DFT results

crystal, case, method, result
intermediate in the aqueous cleavage of the Si-C bond of Si(OH)2F-CH3 (a cluster model of a low-k organosilicate) by water (helped by ethylenediamine), "3 further explicit waters, etchant at 1 mol/L, associative path; at this point: adduct", ωB97M-V/SMD//B3LYP-D4, Si-C Wiberg bond order (bond to the leaving group) 0.76; intrinsic atomic orbital charge on the central Si 1.80 e; intrinsic atomic orbital charge on the leaving C -0.92 e
"second transition state in the aqueous cleavage of the Si-C bond of Si(OH)3-CH2F (a cluster model of a low-k film, as made or after a plasma) by water", "3 further explicit waters, in pure water, associative path; at this point: Si-C breaks and 2 H transfers", ωB97M-V/SMD//B3LYP-D4, Si-C Wiberg bond order (bond to the leaving group) 0.18; intrinsic atomic orbital charge on the central Si 1.89 e; intrinsic atomic orbital charge on the leaving C -0.52 e
first intermediate in the aqueous cleavage of the Si-C bond of SiF3-CH2Si(OH)3 (a cluster model of SiC or SiCO) by F⁻, "3 further explicit waters, etchant at 1 mol/L, associative path; at this point: adduct", ωB97M-V/SMD//B3LYP-D4, Si-C Wiberg bond order (bond to the leaving group) 0.73; intrinsic atomic orbital charge on the central Si 1.92 e; intrinsic atomic orbital charge on the leaving C -1.20 e; Si-O Wiberg bond order (new bond) 0.68
the second transition state in the aqueous cleavage of the Si-C bond of Si(OH)3-CH3 (a cluster model of a low-k organosilicate) by HF2⁻, "6 further explicit waters, etchant at 1 mol/L, associative path; at this point: Si-C breaks and H transfer", ωB97M-V/SMD//B3LYP-D4, Si-C Wiberg bond order (bond to the leaving group) 0.40; intrinsic atomic orbital charge on the central Si 1.86 e; intrinsic atomic orbital charge on the leaving C -0.94 e